With TASK on r²SCAN geometries, we obtain for 4H-SiC (P63mc) with N on 0.781% of the Si sites (3.8×10²⁰ cm⁻³) (periodic array of neutral dopants, site beside 4 C (quasi-cubic), at the undoped r2SCAN lattice, site symmetry m, no spin-orbit coupling) (remark: not checked against measurements; another form is close in energy, and other methods may prefer it) a calculated average energy of the spin-majority N p gap state, referenced to the valence-band maximum of 1.05 eV, a calculated majority-spin N p in-gap band minimum relative to the VBM of 0.93 eV, a calculated majority-spin N p gap-level top, E − E_VBM of 1.12 eV, an electron filling of the majority-spin nitrogen p level in the bandgap of 100 % and a N character of the majority-spin N p level in the band gap of 34 %.